Computed values

crystal; space group; system; theory; result
Sr2HfTiO6; No. 25; uniaxially strained by +2% along [010]; GGA-PBEsol; volume 13.0 Å³ per atom
Ti2S2Te; No. 109; -; PET-OMat-S (machine-learned potential); lowest optical phonon at the zone centre (negative if imaginary) -66.76 cm⁻¹
ZrI4; No. 13; -; GGA-PBEsol; theoretical band gap 1.68 eV
InAlSb2; No. 122; -; PET-MAD-S 1.6+D3(BJ) (machine-learned potential); lowest optical phonon at the zone centre (negative if imaginary) 45.28 cm⁻¹